DFT results

Calculations on the Co3InSn2(20-21) surface in P6/mmm, no. 191 with r2SCAN+rVV10 yield a surface energy of 1.53 J/m².

With r2SCAN+rVV10, we obtain for the NaIn2Ga(102) surface in P4/mmm, no. 123 a surface energy of 0.49 J/m².

Calculations on the (211) surface of RhSbS in P213 with r2SCAN (remark: may be polar) yield a surface energy of 1.39 J/m².

Calculations on the (0001) surface of hcp Ni in P63/mmc with r2SCAN yield a surface energy of 2.04 J/m². When Ni (Fm-3m) is measured, the mean surface energy is 1.9 J/m² (at high temperature, weighted wire creep).

Calculations on the (01-12) surface of MgHgSeS in P3m1 with r2SCAN+rVV10 yield a surface energy of 0.60 J/m².

Calculations on the Hf4C3N(100) surface in Pm-3m, no. 221 with r2SCAN yield a surface energy of 1.79 J/m².

With r2SCAN, we obtain for the Hf4ZrC4(103) surface in P-1, no. 2 a surface energy of 1.95 J/m².

With r2SCAN, we obtain for the (001) surface of Dy2HfS5 in Pnma a surface energy of 0.54 J/m².

Calculations on the full-Heusler Co2ZrSn(331) surface with r2SCAN yield a surface energy of 2.16 J/m².

Calculations on the Sc5Al3(10-1) surface in C2/m, no. 12 with r2SCAN yield a surface energy of 1.33 J/m².

With r2SCAN+rVV10, we obtain for the MgAl2Te4(102) surface in I-4, no. 82 a surface energy of 0.57 J/m².

With r2SCAN+rVV10, we obtain for the HgZn2Se3(22-1) surface in Cc, no. 9 a surface energy of 0.56 J/m².

With r2SCAN, we obtain for the HoBiS3(11-26) surface in R3c, no. 161 a surface energy of 0.58 J/m².

With r2SCAN, we obtain for the (112) surface of Pt5GaP in P4/mmm a surface energy of 1.47 J/m².

With r2SCAN, we obtain for the Li5Cu(PO4)2(012) surface in Pm, no. 6 a surface energy of 0.57 J/m².

Calculations on a (010) slab of TiB (titanium monoboride) in Cmcm, no. 63 with r2SCAN yield a surface energy of 2.06 J/m².